First-principles data

formula  space group  case  theory  result
VCo2Sn3  Cmmm  -  r2SCAN  density of states N(E) averaged over approximately EF ± 0.4 eV 0.553 states/eV per atom; degree of spin polarisation around EF -5.33 %; largest single-site spin moment (m_max) 1.966 μ_B
BeAg2SiS4  I-4  Sb_{Si}, site fraction 1/5  PBEsol  total magnetic moment per cell 0.968 μ_B; largest single-site spin moment (m_max) 0.111 μ_B